| formula | space group | theory | theoretical band gap Eg [eV] | experiment |
|---|---|---|---|---|
| zinc-blende InP | F-43m | LDA | 0.7 | band gap = 1.34 eV (zincblende, 300 K) |